| compound | symmetry | case | method | remark | result |
|---|---|---|---|---|---|
| ZrSnS2Te2 | Pm | 2D slab, 5 layers | r2SCAN+D3(BJ) | doubtful | cleaving energy 0.38 J/m² |
| Ti2Ir13Rh | Amm2 | far pair | SCAN | - | DOS near EF (about ±0.4 eV) 0.728 states/eV per atom |
| Zr4V8W4C5N3 | Fmm2 | - | r2SCAN | - | volume 12.2 Å³ per atom |
| AgAl | P2_1/m | (001)-oriented surface, 13.3 Å film | PBEsol | - | calculated band gap 0.00 eV |